First-principles data

With r2SCAN+U, we obtain for triclinic Ba4Ni4SiO3(PO4)(P2O7)3 in P1 a computed band gap with spin-orbit coupling of 0.26 eV.

With r2SCAN+rVV10, against HSE06's band edges, we obtain for the hydrogen interstitial in orthorhombic CuHgAlTe3 in C222_1 a defect's donor level, below the conduction-band bottom of 0.84 eV, a defect's acceptor level, above the valence-band top of 0.47 eV, a defect's deepest level, from the nearer band edge of 0.47 eV and a formation energy of interstitial H⁺ at the valence-band top of 1.26 eV.

Calculations on the (001) surface plane of monoclinic Tl2Mg12Cd4InAlSe18 in Pm with r²SCAN (remark: may be polar) yield a surface energy of 0.82 J/m².

Calculations on the (01-18) surface plane of rhombohedral ScHfTi2N4 in R-3m (slab: large) with RPBE yield an adsorption energy of OH by RPBE of -1.53 eV.